Simulation summary

compound & space group & case & functional & remark & result \\
\hline
HfO2 & Pca21 & C on O's site, on the 4a site with 4 Hf + 3 O neighbours at a mean 2.33 Å & HSE06 hybrid DFT & this charge state isn't settled & d$_{NN}$(C–O) at q = +6 1.37 Å; C displacement from the ideal lattice site, charge state +6 1.87 Å; d$_{NN}$(C–O) at q = +4 1.41 Å; C displacement from the ideal lattice site, charge state +4 1.42 Å; d$_{NN}$(C–O) at q = +3 1.39 Å; C displacement from the ideal lattice site, charge state +3 1.53 Å \\
fluorinated ($\bar{1}$11) surface of monoclinic ZrO$_{2}$ with 18.0 F atoms per nm² & - & reaction Zr* + F* + Hhfac(g) → Zr(hfac)* + HF(g) at a top Zr atom (originally bonded to already come out onto the surface, 6.4 Å from its site, and has 6 F), 1.33 nm² cell of a rebuilt version of the surface & ωB97M-V//r2SCAN+rVV10 & not checked against measurements; the surface has many rebuilt forms, and lower ones may exist; the surface is metastable, as it has a lower form & reaction energy of ligand uptake -0.68 eV \\